Computed values

At the r2SCAN+rVV10 level, the P6<sub>3</sub>/mmc ZrNi<sub>3</sub> (10-10)/Fm-3m calcium oxide (100) interface shows a shortest interatomic distance across the interface of 2.16 Å and a dipole-induced potential shift at the interface of 2.40 eV.

According to r²SCAN, chromium diboride (CrB<sub>2</sub>) (space group R-3m, no. 166) (remark: the magnetic order is undecided) has a total magnetic moment per atom of 0.00 μ_B/atom.